According to r2SCAN+D3(BJ), I$_{\mathrm{Se}}$ (3-fold site) in orthorhombic Sb$_{2}$Se$_{3}$ [Pnma, orthorhombic] (1 out of 24) has an energy of substitution of 0.38 eV.
At the PBEsol+DMFT level, CaPdMnGe$_{2}$ [I$\bar{4}$m2, tetragonal] shows a largest local d moment surviving at long times in the paramagnet of 3.193 Bohr magnetons and a maximum short-time (τ = 0) d-shell moment of 3.423 Bohr magnetons.
According to HISS, the (110) facet of Ba$_{2}$HgAsBi [Cmc2$_{1}$, orthorhombic] (slab thickness = 9.2 Å) has an ionization potential of 2.85 eV.
At the DFT-PBEsol level, a neutral Sn vacancy (site 2 of 2) in SnSiGe2 [C222] (24-atom cell, from the pure elements) (remark: doubtful: it relaxed to a cell whose proportions differ from the given one's by over 8%) shows a ΔE$_{f}$ of 2.43 eV.
According to DFT-r2SCAN, TiNb$_{3}$Ir$_{4}$Co$_{4}$ [Imm2, orthorhombic] has a volume of 13.6 Å³/atom.
At the DFT-r2SCAN level, the (100) facet of HfMo$_{2}$Ga$_{2}$ [P4/mbm, tetragonal] (slab thickness = 10.3 Å) shows a workfunction of 4.30 eV.
At the MACE-MPA-0 (machine-learned potential) level, the (110) facet of LiMoOsAl [F$\bar{4}$3m, cubic] (slab thickness = 10.6 Å) shows a surface energy σ of 1.87 J/m^2.
At the DFT-r2SCAN level, Ca2AuO2Cl [R-3m] shows an elastic stiffness constant C$_{44}$ of 15.86 GPa, a Poisson's ratio (Voigt–Reuss–Hill average) of 0.346, a polycrystalline longitudinal sound velocity of 4.377 km s⁻¹, a polycrystalline transverse sound velocity of 2.126 km s⁻¹ and a Debye temperature (elastic) of 267.1 K.
At the DFT-HSE06 level, the (10$\bar{1}$0) facet of Cu$_{5}$In [P$\bar{6}$2m, hexagonal] (slab thickness = 7.9 Å) (remark: doubtful: it includes the strain energy of another functional's geometry) shows a surface energy σ of 1.42 J/m^2.
According to DFT-PBEsol, a neutral Ag-on-Cu antisite (8-fold site) in AgCu2Al [P4mm] (32-atom cell) has a density of electronic states g(E) within roughly 0.4 eV on either side of the Fermi level of 0.267 states/eV per atom.
According to DFT-HSE06, the (010) facet of Mg$_{2}$Cd$_{2}$ZnS$_{5}$ [Cm, monoclinic] (slab thickness = 8.0 Å) has a calculated band gap of 3.48 eV.
At the DFT-HSE06 level, MgZn3SSe3 [P3m1] shows an enthalpy of formation of -1.01 eV per atom.
At the DFT-HSE06 level, RuSbS [P2$_{1}$, monoclinic] shows an avg. distance from Sb to its 4 NNs of 2.576 Å.
According to r2SCAN+SOC, MgCd2Zn3Se6 [Cm] has an enthalpy of formation of -0.90 eV per atom.
According to DFT-r2SCAN, Cd$_{\mathrm{i}}^{0}$ in Sr2PbO4-type Cd$_{2}$SnO$_{4}$ (cell size N$_{atoms}$ = 28) has a largest displacement of a host atom of 0.336 Å.
According to DFT-r2SCAN, the (100) facet of Mg$_{4}$Bi$_{2}$N [I4/mmm, tetragonal] (slab thickness = 4.3 Å) has a calculated band gap of 0.00 eV.
According to DFT-HSE06, the (11-20) surface of Rb2YScS4 [P-3m1] (3.9 Å film) has a surface energy σ of 0.36 J/m^2.
According to DFT-r2SCAN, GeSeO [P3$_{1}$, trigonal] has a volume of 21.1 Å³/atom.
According to DFT (LDA), V$_{\mathrm{As}}^{0}$ (site 1 of 2) in GaAl$_{2}$N$_{2}$As [P3m1, trigonal] (pure-element reservoirs, 48-atom supercell) (remark: doubtful: it includes the strain energy of another functional's geometry) has a ΔE$_{f}$ of -0.48 eV.
According to PET-MAD-S 1.6 (machine-learned potential), Cd$_{4}$ZnS$_{3}$Se$_{2}$ [Cm, monoclinic] has a volume of 25.3 Å³/atom.
According to PBEsol+DMFT, ZrTiSi [I4/mmm, tetragonal] has a largest local d moment surviving at long times in the paramagnet of 0.306 Bohr magnetons, a maximum short-time (τ = 0) d-shell moment of 1.659 Bohr magnetons and a quasiparticle mass renormalization of 1.226.
According to TM, InGaTe [P3m1, trigonal] (remark: doubtful: it includes the strain energy of another functional's geometry) has an enthalpy of formation of -0.11 eV per atom.
At the DFT (LDA) level, Co$_{2}$NiCu$_{5}$ [Pmm2, orthorhombic] shows a density of electronic states g(E) within roughly 0.4 eV on either side of the Fermi level of 0.825 states/eV per atom, a spin polarization around the Fermi energy of -40.76 % and a largest single-site spin moment (m$_{max}$) of 1.527 Bohr magnetons.
At the DFT-HSE06 level, the (001) facet of perovskite YGaO$_{3}$ (slab thickness = 7.9 Å) shows a calculated band gap of 4.33 eV.